DFT results

Crystal	Method	Remark	Result
a-Si0.75B0.16Zr0.09OxNy (N/(N+O) = 0.25)	r²SCAN+rVV10	a learned potential made the glass	volumetric mass density 2.680 g/cm³; elastic modulus (E) 102.413 GPa; mean number of nearest neighbours around a cation 3.960; mean bond distance 1.680 Å; formation energy per atom -2.416 eV per atom
a-Ga2O3-MgO-In2O3-SnO2 (27.4 mol% Ga2O3, 20.7 mol% In2O3 and 8.9 mol% SnO2, balance MgO)	r²SCAN+rVV10	a learned potential made the glass	density d 5.38 g/cm³
a-SiO2-Al2O3-P2O5 (25.2 mol% Al2O3 and 7.3 mol% P2O5, balance SiO2)	r²SCAN+rVV10	a learned potential made the glass	volumetric mass density 2.530 g/cm³; elastic modulus (E) 86.609 GPa; mean number of nearest neighbours around a cation 4.123; mean bond distance 1.674 Å; formation energy per atom -2.957 eV per atom
amorphous Co71P20B9 alloy	DFT (r2SCAN)	a learned potential made the glass	density d 7.82 g/cm³